Computed values

Holes in Mo2TeSe2S (P3m1) was studied in r2SCAN with spin–orbit coupling (remark: The undoped crystal's own electrons and holes change the coefficient by 10 μV/K or more up to 10²⁰ per cm³ at 300 K, up to 10²⁰ at 600 K and up to 10²¹ at 900 K, and the second set's often at heavier doping and lower temperature too. Those values hang on the overlap, and on giving electrons and holes the same relaxation time. r2SCAN can close a real gap. HSE06 gives these bands no gap), where its thermoelectric power (TEP) at 600 K with doping of 1e+18 per cubic centimetre equals 11 uV/K and its thermoelectric power (TEP) at 600 K with doping of 1e+19 per cubic centimetre equals 14 uV/K. Holes in Sr5Ge2N6 (C2/c) was studied in HSE06 with spin–orbit coupling, where its thermoelectric power (TEP) at 600 K with doping of 1e+21 per cubic centimetre equals 121 uV/K. Within HSE06 with spin–orbit coupling, hole carriers in AlCuSeS (#24) is found to have a thermoelectric power (TEP) at 600 K with doping of 1e+18 per cubic centimetre of 714 uV/K, a thermoelectric power (TEP) at 600 K with doping of 1e+19 per cubic centimetre of 516 uV/K, a thermoelectric power (TEP) at 600 K with doping of 1e+20 per cubic centimetre of 327 uV/K and a thermoelectric power (TEP) at 600 K with doping of 1e+21 per cubic centimetre of 171 uV/K. Hole carriers in MgC2 (#136) was studied in HSE06 with spin–orbit coupling, where its thermoelectric power (TEP) at 600 K with doping of 1e+18 per cubic centimetre equals 824 uV/K, its thermoelectric power (TEP) at 600 K with doping of 1e+19 per cubic centimetre equals 626 uV/K, its thermoelectric power (TEP) at 600 K with doping of 1e+20 per cubic centimetre equals 428 uV/K and its thermoelectric power (TEP) at 600 K with doping of 1e+21 per cubic centimetre equals 235 uV/K. Within HSE06 with spin–orbit coupling, hole carriers in Cu2CaF8 (#97) (remark: The holes are so heavy that they may hop rather than move in bands, which the calculation assumes) is found to have a thermoelectric power (TEP) at 600 K with doping of 1e+20 per cubic centimetre of 452 uV/K and a thermoelectric power (TEP) at 600 K with doping of 1e+21 per cubic centimetre of 258 uV/K. Hole carriers in FePS (#14) was studied in HSE06 with spin–orbit coupling, where its thermoelectric power (TEP) at 600 K with doping of 1e+18 per cubic centimetre equals 623 uV/K, its thermoelectric power (TEP) at 600 K with doping of 1e+19 per cubic centimetre equals 426 uV/K, its thermoelectric power (TEP) at 600 K with doping of 1e+20 per cubic centimetre equals 240 uV/K and its thermoelectric power (TEP) at 600 K with doping of 1e+21 per cubic centimetre equals 118 uV/K. Hole carriers in 14H-SiC (#156) was studied in r2SCAN with spin–orbit coupling, where its thermoelectric power (TEP) at 600 K with doping of 1e+18 per cubic centimetre equals 695 uV/K, its thermoelectric power (TEP) at 600 K with doping of 1e+19 per cubic centimetre equals 497 uV/K, its thermoelectric power (TEP) at 600 K with doping of 1e+20 per cubic centimetre equals 301 uV/K and its thermoelectric power (TEP) at 600 K with doping of 1e+21 per cubic centimetre equals 130 uV/K. Hole carriers in ordered Mg0.2Zn0.8Se (#156) was studied in r2SCAN with spin–orbit coupling, where its thermoelectric power (TEP) at 600 K with doping of 1e+18 per cubic centimetre equals 571 uV/K, its thermoelectric power (TEP) at 600 K with doping of 1e+19 per cubic centimetre equals 377 uV/K, its thermoelectric power (TEP) at 600 K with doping of 1e+20 per cubic centimetre equals 204 uV/K and its thermoelectric power (TEP) at 600 K with doping of 1e+21 per cubic centimetre equals 83 uV/K. Within HSE06 with spin–orbit coupling, conduction electrons in ZnNaAs (#129) is found to have a thermoelectric power (TEP) at 600 K with doping of 1e+18 per cubic centimetre of -362 uV/K, a thermoelectric power (TEP) at 600 K with doping of 1e+19 per cubic centimetre of -212 uV/K and a thermoelectric power (TEP) at 600 K with doping of 1e+20 per cubic centimetre of -124 uV/K. Within HSE06 with spin–orbit coupling, hole carriers in Sb3O4F (#14) is found to have a thermoelectric power (TEP) at 600 K with doping of 1e+18 per cubic centimetre of 638 uV/K, a thermoelectric power (TEP) at 600 K with doping of 1e+19 per cubic centimetre of 440 uV/K, a thermoelectric power (TEP) at 600 K with doping of 1e+20 per cubic centimetre of 246 uV/K and a thermoelectric power (TEP) at 600 K with doping of 1e+21 per cubic centimetre of 88 uV/K. Hole carriers in NiTaB2 (#62) was studied in HSE06 with spin–orbit coupling, where its thermoelectric power (TEP) at 600 K with doping of 1e+20 per cubic centimetre equals 9 uV/K. Holes in YPtGe2 (Immm) was studied in HSE06 with spin–orbit coupling, where its thermoelectric power (TEP) at 600 K with doping of 1e+18 per cubic centimetre equals 7 uV/K, its thermoelectric power (TEP) at 600 K with doping of 1e+19 per cubic centimetre equals 7 uV/K, its thermoelectric power (TEP) at 600 K with doping of 1e+20 per cubic centimetre equals 7 uV/K and its thermoelectric power (TEP) at 600 K with doping of 1e+21 per cubic centimetre equals 9 uV/K.